Computed values

## rhombohedral Cs8H5F3 in No. 166
r2SCAN+rVV10 results
m*_DOS (electrons): 0.89 m_e
conduction band effective density of states Nc at room temperature: 2.1e+19 cm⁻³
energy distance from the lowest conduction band to the next: 0.02 eV
hole effective mass mp*: 0.70 m_e
valence band DOS mass: 0.67 m_e
effective density of states in the valence band at room temperature: 1.4e+19 cm⁻³

## tetragonal Sr2GdCu2NbO8 in No. 140
r2SCAN+U results
average Sr Bader charge: 1.64 e
average Gd Bader charge: 2.14 e
average Cu Bader charge: 1.11 e
average Nb Bader charge: 2.86 e
average O Bader charge: -1.31 e